Simulation summary

ordered Ga2Se1.5Te1.5 [Cm, No. 8], (0 1 0) face, 8.1 Å thick layer by r²SCAN -> ionization potential 5.69 eV
Mg3Zn4O7 [Imm2] by HSE -> calculated widest gap near the Fermi level 3.354 eV, calculated gap between filled and empty levels 3.354 eV
AgAu3Sn [C2/c, No. 15], (0 1 0) face, 14.8 Å thick layer by HSE -> work function 4.75 eV
Sc3Pd12In [P4/mmm, No. 123], Zn incorporated on the Pd sublattice (site 4 of 5), Zn doping level: 8.33% by TM -> density of states within about 0.4 eV of the Fermi level 0.418 states/eV per atom
ordered In0.5Al0.5P0.25Sb0.25As0.5 [Cmm2, No. 35] by r²SCAN -> hole mass (harmonic mean over directions) 0.170 m_e, shear modulus (Hill average) 34.31 GPa, Young's modulus (Hill average) 87.35 GPa, energy of mixing from In2Al2PAs3 and In2Al2PSb3 in the Cmm2 structure 19.41 meV/atom, Poisson's ratio (Hill average) 0.273, Vickers hardness (empirical estimate) 5.181 GPa
LaY3Pd12 [P4/mmm, No. 123] by GGA-PBEsol -> density of states within about 0.4 eV of the Fermi level 0.562 states/eV per atom
Ta4Ru [I4/m, No. 87], (1 0 0) face, 10.8 Å thick layer by GGA-PBEsol -> work function 3.91 eV
MgAg8In2 [C2/m, No. 12], (1 1 0) face, 8.1 Å thick layer by r²SCAN -> surface energy 0.99 J/m²
ordered YP0.8Sb0.2 [R-3m, No. 166], (11-20) face, 8.0 Å thick layer by r²SCAN+SOC (remark: doubtful: it includes the strain energy of another functional's geometry) -> surface energy 1.41 J/m²
cesium uranyl chloride [C2/m, No. 12], neutral vacancy on the Cl sublattice, 36-atom supercell, elemental reference states by MACE-MPA-0 (machine-learned potential) -> defect formation energy 2.10 eV
cubic zinc peroxide, (1 1 0) face, 5.2 Å thick layer by GGA-PBEsol -> ionization potential 5.20 eV
TaWC2 [P-6m2, No. 187], (11-20) face, 7.4 Å thick layer by r²SCAN+SOC -> calculated band gap 0.00 eV
TiMoCo6 [P4/mmm, No. 123], neutral vacancy on the Ti sublattice, 32 atoms per supercell by GGA-PBEsol -> density of states within about 0.4 eV of the Fermi level 1.269 states/eV per atom, spin polarisation near the Fermi level -11.86 %, net spin moment of the cell 4.439 μB, largest spin moment on one atom 0.566 μB
Ti2InN MAX phase, Sn incorporated on the Ti sublattice, substituted fraction x = 1/16 by r²SCAN -> density of states within about 0.4 eV of the Fermi level 0.490 states/eV per atom
La2VIr4Si3 [P-4m2, No. 115], Ge incorporated on the Si sublattice (5-fold site), substituted fraction x = 1/9 by HISS (remark: doubtful) -> net spin moment of the cell 5.225 μB
Fr4RbBr5 [Immm, No. 71], (0 1 0) face, 7.3 Å thick layer by sX-LDA -> electron affinity 1.74 eV